{"formula": "Au2Cu2Sn", "sg": "P4/mbm, no. 127", "xc": "r2SCAN", "a [angstrom]": 6.950, "length of lattice vector c [angstrom]": 3.398}
{"formula": "gamma-Fe", "case": "Ag_Fe, substitution level 1/27", "xc": "PBEsol", "remark": "doubtful", "substitutional energy [eV]": 1.81}
{"formula": "Cs2LiAgCl4", "sg": "P4mm, no. 99", "xc": "PBEsol", "reflectivity R(λ = 589 nm) [%]": 9.275, "optical constant n at 589 nm": 1.876, "589 nm extinction coefficient": 0.000, "optical constant n at 193 nm": 2.372, "193 nm extinction coefficient": 0.530}
{"formula": "SbSe2", "case": "neutral Sb_Se in a sheet, 48-atom supercell", "xc": "r2SCAN", "distance between the outermost atomic planes [angstrom]": 4.086, "mean radial displacement of the defect's first coordination shell (positive outward) [angstrom]": 0.210, "maximum host-atom displacement [angstrom]": 1.185}